Calculated properties

optB88-vdW//rev-vdW-DF2 run on *OBO → *BO + *O over Mo(110) (remark: the same calculation in rev-vdW-DF2 missed its lab check) finished: E_TS − E_IS, with the adsorbed reactant as initial state = 0.57 eV